Simulation summary

A Zn atom (bonded to 4 O; 3.84 Å from the defect) at interstitial H (charge +1; as a hydroxyl; nearest metals Zn at 2.4 Å, Zn at 2.5 Å, Zn at 2.6 Å, In at 2.7 Å and Zn at 2.9 Å) in InGaZnO<sub>4</sub> in the amorphous state was studied in r²SCAN (remark: not checked against measurements; a learned potential made the glass; includes a lasting rearrangement of the glass; without the cell's charged background, about 0.2 eV higher per unit of positive charge; with the core hole its sign may differ), where its initial-state Zn 1s binding-energy shift (relative to its element's mean in the defect-free film) equals -0.10 eV and its initial-state Zn 1s binding-energy shift (relative to the same atom without the defect) equals -0.02 eV.